Computed values

Crystal, Symmetry, System, Theory, Result
Rh3Cr2Sb, "P-3m1, no. 164", -, PBE, length of lattice vector a 4.404 Å; c lattice constant 10.84 Å
α-KHF2, "I4/mcm, no. 140", -0.75% strain applied along the [110] axis, r²SCAN, theoretical Eg^dir 7.999 eV